Simulation summary

When the Os_Al defect in α-Al2O3 in R-3c (charge +1, spin 1, about C1 symmetry, nucleus: Os with 6 O at 1.94 to 2.02 Å, part of the defect and with the most spin) is calculated with hybrid DFT (HSE06) (remark: not fully relaxed), the net spin on the atom (in its Voronoi cell) is 1.494 electrons, the net s spin on the atom (in its PAW sphere) is 0.077 electrons, the net p spin on the atom (in its PAW sphere) is 0.012 electrons, the net d spin on the atom (in its PAW sphere) is 1.498 electrons and the net f spin on the atom (in its PAW sphere) is -0.011 electrons.
When scandium impurity atoms dissolved in W in Pm-3n is calculated with optB86b-vdW on r²SCAN geometries (remark: the same calculation in r2SCAN missed its lab check on differences between solutes), the equilibrium activation energy of diffusion by vacancies, from its most stable site is 6.38 eV.
We ran r²SCAN+rVV10 on the band of the bend of OH bonded to Si (mixed with the Si-O stretch of OH bonded to Si; motion of the slab's own bonds; one mode per cell) at the reacting site before the step O-H* + Hf(NEtMe)4 → O-Hf(NEtMe)3* + HNEtMe on α-cristobalite SiO2(101) with 4.9 single silanols per nm² (1.6 nm² cell) (remark: not checked against measurements) and found that its infrared intensity (per cell, field normal to the surface) is 2.2 km/mol.
We ran r²SCAN on HSE06 geometries on the Sn_In-O_i associate in bixbyite In2O3 in Ia-3 (charge 0, spin 1/2, on the In site with 6 O at a mean 2.19 Å, about C1 symmetry, nucleus: Sn with 7 O at 2.04 to 2.22 Å, part of the defect, 2.04 Å from the atom with the most spin) (remark: this charge is never the stable one; the isotropic part lacks core polarization) and found that its isotropic ¹¹⁹Sn hyperfine coupling a is 267 MHz and its axial ¹¹⁹Sn hyperfine coupling b (A∥ = a + 2b) is 7.28 MHz.
We ran DFT (PBEsol) on rutile TiO2 with 2 Al_Ti and 1 V_O per 8-f.u. cell (lowest-energy configuration found, (001) film epitaxially strained to RuO2, space group Cm, axes of the ideal rutile cell with a ≤ b) (remark: not checked against measurements; the film keeps a shear from its dopants' order) and found that its lattice constant a is 4.467 Å, its lattice constant b is 4.467 Å and its lattice constant c is 2.986 Å.
We ran r²SCAN+rVV10 on the reaction La-O + H2O → La-OH + H-O of one molecule with one La-O bond in non-crystalline La2O3 (at one 2.45 Å bond picked for a low transition state, with the attacked La bonded to 6 O, and the leaving O to 4 La at angles of 91°, 102° and 152° to the bond, with the molecule beside it, before it reacts) (remark: a learned potential made the glass; other bonds change too) and found that its Bader charge of the attacked La is 2.12 e, its Bader charge of the leaving O is -1.38 e, its Bader charge of the molecule's O is -1.37 e and its Bader charge of the transferred H is 0.63 e.
We ran LAK on r²SCAN geometries on an In atom (bonded to 5 O; to 6 O without the defect; 2.47 Å from the defect) at an O vacancy with one H 2.8 Å away (charge -1; as H on metal; the missing O was bonded to 2 In and 1 Zn; the metals nearest to the vacant site are In at 1.8 Å, Zn at 1.9 Å, In at 2.5 Å, Zn at 2.7 Å and In at 3.6 Å) in amorphous In-Zn oxide (In:Zn = 5:1) (remark: such values missed their lab check, which had only other elements; a learned potential made the glass; it may ionize in a larger cell; metals trap two of the electrons, and in HSE06 such forms are almost never as stable as charge +1) and found that its quadrupole coupling C_Q of ¹¹⁵In is -280 MHz.
We ran hybrid DFT (HSE06) on Ir on Ga's site in β-Ga2O3 in C2/m (charge +1, spin 1/2, on the Ga site with 6 O at a mean 2.00 Å, about Cs symmetry, nucleus: Ga with 6 O at 1.92 to 2.10 Å, 3.1 Å from the atom with the most spin, mean of 2 alike) (remark: the isotropic part lacks core polarization) and found that its isotropic ⁶⁹Ga hyperfine coupling a is -9.23 MHz and its axial ⁶⁹Ga hyperfine coupling b (A∥ = a + 2b) is 0.42 MHz.
We ran rev-vdW-DF2 on Ni/β-Mo2N(001) (single adatom, clean surface) and found that its distance to the nearest N atom (at the easiest hop's saddle) is 1.82 Å, its height above the clean surface's outermost atom (at the easiest hop's saddle) is 1.50 Å, its Bader charge (at the easiest hop's saddle) is -0.03 e and its magnitude of its Hirshfeld spin moment (at the easiest hop's saddle) is 0.00 μB.
When a shorted capacitor of wurtzite Al0.67Sc0.33N (0001) between Ti-ended TiN(111) electrodes (8 cation planes thick, ordered alloy with zigzag chains of the rarer cation, rock-salt TiN strained to fit the film, abrupt single-domain model, with Ru in place of the metal of the electrode's first plane at its top interface, polarized toward the top interface) is calculated with PBEsol with a finer k-mesh on r²SCAN+rVV10 geometries (remark: the same calculation in HSE06 missed its lab check; the electrode is strained by up to 5.6%), the electron barrier (interface that the polarization points away from) is 0.47 eV, the electron barrier (interface that the polarization points toward) is 1.48 eV, the hole barrier (interface that the polarization points away from) is 2.39 eV and the hole barrier (interface that the polarization points toward) is 1.38 eV.
We ran HSE06 on r²SCAN geometries on a Zn atom (neighbours O at 1.88, 1.88 and 1.91 Å; nearest metal Ga at 2.75 Å; 1.91 Å from the defect) at an O vacancy (charge +1; the missing O was bonded to 2 Ga and 1 Zn; nearest metals Ga at 1.8 Å, Zn at 1.9 Å, Ga at 2.2 Å, Ga at 2.7 Å and Zn at 3.3 Å) in amorphous Ga-Zn oxide (Ga:Zn = 2:1) (remark: a learned potential made the glass; this form is never the stable one in HSE06) and found that its net s spin on the atom (in its PAW sphere) is 0.012 electrons, its net p spin on the atom (in its PAW sphere) is 0.033 electrons and its net d spin on the atom (in its PAW sphere) is 0.021 electrons.
When a single Cr atom adsorbed at a close-packed step of Ir(100) is calculated with DFT (PBEsol), the energy at the step's foot relative to the terrace is -0.389 eV.